MoCl5(g) + 5/2 CH3CH2OH(g) → Mo(s) + 5/2 CH3CHO(g) + 5 HCl(g)
functional: rev-vdW-DF2
remark: this method missed its lab check, putting depositions too far uphill
electronic reaction energy: 2.87 eV
reaction free energy with each gas at 1 bar (200 °C): -0.41 eV
reaction free energy with each gas at 1 bar (300 °C): -0.95 eV
reaction free energy with each gas at 1 bar (400 °C): -1.50 eV